Simulation summary

Ir3Co (Imm2) (spins 120° spiral) was studied in HSE06 hybrid DFT, where its calculated bandgap equals 0.0 eV.
Ni6Co2FeMn3 (Pmm2) (biaxial ε∥ = +1%, (001) plane) was studied in HISS, where its DOS near EF (about ±0.4 eV) equals 0.395 states/eV per atom, its spin polarisation near the Fermi level equals -57.25 % and its highest spin moment of any atom equals 3.915 Bohr magnetons.
Within HSE06 hybrid DFT, HgZnCd4Se5Te (Cm) (+3% axial strain in the [001] direction) is found to have a calculated bandgap of 0.9 eV.
Within HSE12s, AgY5Se8 (I-4) is found to have an optical absorption threshold at 10 per micron of 3.000 eV, a 589 nm reflectivity of 26.59 %, an index of refraction at 589 nm of 3.129, an Im(ñ) at 589 nm of 0.000, an index of refraction at 193 nm of 1.959 and an Im(ñ) at 193 nm of 2.004.
Within r2SCAN meta-GGA, Ac2SeTeH2 (P-3m1) (cell parameters taken from Ac2SeTeF2) is found to have an elastic stiffness constant C33 of 93.00 GPa, an elastic stiffness constant C44 of 37.38 GPa, a Hill-averaged Poisson ratio of 0.210, a longitudinal sound velocity vl (polycrystalline) of 3.714 km/s, a polycrystalline transverse sound velocity of 2.251 km/s and a θD from the mean sound velocity of 253.7 K.
B2 InPd (biaxial ε∥ = +3.6%, (110) plane) was studied in optB86b-vdW, where its DOS near EF (about ±0.2 eV) equals 0.373 states/eV per atom, its ΔE vs. the undeformed cell equals 18.34 meV/atom and its mean in-plane stress σ∥ (positive = tensile) equals 4.274 GPa.
Sn4As3P (Pm-3m) was studied in r2SCAN meta-GGA, where its frequency of the lowest Γ-point optical mode (negative values denote imaginary frequencies) equals 26.35 cm-1.
Mn5Fe2Pt3 (P4/mmm) was studied in LDA (VWN), where its net spin moment equals 1.8 μB/atom.